DFT results

the gas-phase ligand-exchange reaction RhCl(CO)2 + SiH2Cl2 → RhH(CO)2 + SiHCl3 was studied in r²SCAN-D4//ωB97X-D3(BJ) (remark: not checked against measurements), where its enthalpy of the singlet transition state for step 2 of 2 relative to the separated reactants at 298 K equals -53.9 kJ mol⁻¹.